DFT results

r2SCAN+rVV10 run on hydroxyl-covered (0001) face of alpha-Al2O3 with 15.3 bridged OH groups/nm², band of the skeletal bend at C bonded to three C (2 modes per cell) at the reacting site after the step O-H* + Hf(MeCp)2Me(OMe) → O-Hf(MeCp)2(OMe)* + CH4, cell area 1.4 nm² (remark: not checked against measurements; the product may have lower forms) finished: infrared band strength per cell for out-of-plane polarisation = 5.7 km/mol
r2SCAN+rVV10 run on hydroxylated (-111)-oriented monoclinic HfO2 surface with 2.3 × 10¹⁴ terminal and 2.3 × 10¹⁴ bridging OH per cm², band of the antisymmetric Hf-O stretch of O bonded to three Hf (mixed with the skeletal bend at Hf bonded to Br and six O; one mode per cell) at the reacting site after the step O-H* + HfBr4 → O-HfBr3* + HBr, cell area 1.3 nm² (remark: not checked against measurements; the product may have lower forms) finished: infrared band strength per cell for out-of-plane polarisation = 94 km/mol
GGA-PBEsol run on α-cristobalite SiO2(101) with a single-silanol density of 4.9 nm⁻², band of the Si-H stretch of SiH3 bonded to O (2 modes per cell) at the reacting site after the step Hf-O-H* + SiH3(NiPr2) → Hf-O-SiH3* + HNiPr2 (earlier: HfCl4 binds at O-H and loses Cl as HCl, then H2O replaces the grafted group's Cl with OH, releasing HCl (three times)), cell area 1.6 nm² (remark: not checked against measurements; the product may have lower forms; rough, from few k-points) finished: in-plane IR intensity per cell (x + y) = 160 km/mol
r2SCAN+rVV10 run on Si(100)-(2×1) with coadsorbed OH and H (one pair per dimer, all OH along one edge of the dimer row), band of the bend of OH bonded to Si (3 modes per cell) at the reacting site before the step O-H* + HfCl4 → O-HfCl3* + HCl, cell area 1.2 nm² (remark: not checked against measurements; this method's intensities are noisy on Si and Ge, and weak ones by twofold or more) finished: infrared band strength per cell for out-of-plane polarisation = 84 km/mol